compound & space group & system & functional & lattice constant a [Å] & lattice constant c [Å] & mean distance from the doped site to its 4 nearest neighbours [Å] & change in volume per atom [%] \\
\hline
ordered Cd0.5Hg0.5S0.75Se0.25 & R3m, No. 160 & indium atom occupying a mercury lattice site (next to 3 S and 1 Se), on 1 of 8 sublattice sites & DFT-PBE & 4.279 & 41.74 & 2.583 & 0.776 \\